DFT results

formula & symmetry & case & method & remark & result \\
\hline
Nb6RuIn & Pm-3 & neutral Nb-on-Ru antisite, 32-atom cell, from the pure elements & LAK & doubtful: it includes the strain energy of another functional's geometry & defect formation energy 1.26 eV \\
monoclinic Au₅Ag₂ & C2/c & (001) surface, 14.9 Å film & MACE-MPA-0 (machine-learned potential) & - & γ_surf 0.86 J m-2 \\
hexagonal WMo₃S₄Te₄ & P6̄m2 & v_{Mo}⁰ (next to 6 Te), 48-atom cell, from the pure elements & PET-OMat-S (machine-learned potential) & doubtful: it includes the strain energy of another functional's geometry & defect formation energy 2.33 eV \\
Pt3Cu4 & I4/mmm & (001) surface, 12.1 Å film & r2SCAN & - & calculated bandgap energy 0.00 eV \\
rhombohedral V₄Mo₃ & R3̄m & (0001) surface, 18.6 Å film & LDA & - & DOS near EF (about ±0.2 eV) 0.914 states/eV per atom \\
LaRhSb2 & C2/m & - & r2SCAN & - & DOS near EF (about ±0.4 eV) 0.710 states/eV per atom \\
trigonal La₃CuAl₃Si₂ & P31m & v_{Al}⁰, 27-atom cell & PBEsol & - & DOS near EF (about ±0.4 eV) 0.501 states/eV per atom \\
hexagonal Ni₅Ge₃ & P6₃/mcm & Niᵢ⁰, 32-atom cell, Ni-rich & LDA & doubtful: it includes the strain energy of another functional's geometry & defect formation energy -0.66 eV \\